Calculated properties

Pr2Te4O11 (space group C2/c) was studied in hybrid DFT (HSE06), where its density equals 5.93 g/cm³ and its energy above competing phases equals -13 meV/atom.
Within DFT (LDA), Ti₄CN₃ (space group Pm-3m, No. 221) is found to have a density of 5.53 g/cm³, an energy above competing phases of -1 meV/atom and a states at Fermi level of 0.35 per eV per atom.
Within r2SCAN+rVV10, CsZr₂Br₉ (space group P2/c, No. 13) is found to have a density of 4.30 g/cm³, an energy above competing phases of 1 meV/atom and a cohesive energy of 3.88 eV/atom.
Experimentally, CaGe2O5 (phase not stated) has a density of 4.86 g/cm³. Within DFT (r2SCAN), orthorhombic CaGe₂O₅ is found to have a density of 5.08 g/cm³, an energy above competing phases of -12 meV/atom and a cohesive energy of 5.29 eV/atom.
Experimentally, AgInS2 (chalcopyrite, I-42d) has a density of 5 g/cm³ (X-ray). CuAu-ordered silver indium disulfide was studied in r2SCAN+rVV10, where its density equals 4.92 g/cm³, its energy above competing phases equals 10 meV/atom and its cohesive energy equals 3.54 eV/atom.
V₆GeAs (space group Pm-3, No. 200) was studied in DFT (r2SCAN), where its density equals 7.15 g/cm³, its energy above competing phases equals -4 meV/atom, its cohesive energy equals 4.81 eV/atom and its states at Fermi level equals 0.98 per eV per atom.
Within DFT (r2SCAN), Li2GeTeO6 (space group R3) is found to have a density of 4.96 g/cm³, an energy above competing phases of -19 meV/atom and a cohesive energy of 4.38 eV/atom.
Within DFT (r2SCAN), Ta₃AsTe₃ (space group P6₃/m, No. 176) is found to have a density of 9.94 g/cm³, an energy above competing phases of 28 meV/atom, a cohesive energy of 5.25 eV/atom and a states at Fermi level of 0.24 per eV per atom.
Measurements on NdFeO3 (Pnma) find a density of 6.96 g/cm³ (single crystal, X-ray density, X-ray diffraction). Within DFT (r2SCAN), NdFeO3 (space group Pnma) is found to have a density of 6.95 g/cm³ and an energy above competing phases of -25 meV/atom.
CaPd₇ (space group Fm-3m, No. 225) was studied in DFT (r2SCAN), where its density equals 10.32 g/cm³, its energy above competing phases equals 4 meV/atom, its cohesive energy equals 4.13 eV/atom and its states at Fermi level equals 1.44 per eV per atom.
ScAgZn₄ (space group F-43m, No. 216) was studied in DFT (r2SCAN), where its density equals 7.24 g/cm³, its energy above competing phases equals 67 meV/atom, its cohesive energy equals 2.32 eV/atom and its states at Fermi level equals 0.55 per eV per atom.
Within DFT (r2SCAN), Hf₂CoAl₃ (space group R-3m, No. 166) is found to have a density of 8.50 g/cm³, an energy above competing phases of 13 meV/atom, a cohesive energy of 5.21 eV/atom and a states at Fermi level of 0.53 per eV per atom.
Within DFT (r2SCAN), Ba₅Sb₂O₂ (space group Cc, No. 9) is found to have a density of 5.02 g/cm³, an energy above competing phases of 26 meV/atom and a cohesive energy of 4.31 eV/atom.
Within DFT (r2SCAN), Dy₃U₂Ru₄ (space group C2/m, No. 12) is found to have a density of 11.54 g/cm³, an energy above competing phases of 38 meV/atom and a states at Fermi level of 0.67 per eV per atom.
Within DFT (r2SCAN), BaCu₉Sn₄ (space group I4/mcm, No. 140) is found to have a density of 8.36 g/cm³, an energy above competing phases of -2 meV/atom, a cohesive energy of 3.73 eV/atom and a states at Fermi level of 0.18 per eV per atom.
CsYbS₂ (space group P6₃/mmc, No. 194) was studied in r2SCAN+rVV10, where its density equals 5.51 g/cm³, its energy above competing phases equals -20 meV/atom, its cohesive energy equals 4.23 eV/atom and its states at Fermi level equals 0.42 per eV per atom.